First-principles data

Calculations on orthorhombic RuTaO4 (ruthenium tantalum oxide) [Cmmm] (at 5 GPa) with DFT-PBEsol (remark: doubtful) yield a volume of 10.9 Å³/atom. With MACE-MPA-0 (machine-learned potential), we obtain for Ti3PtSi4 [Pm] (-1.5% uniaxial strain along [001]) a volume of 14.5 Å³/atom.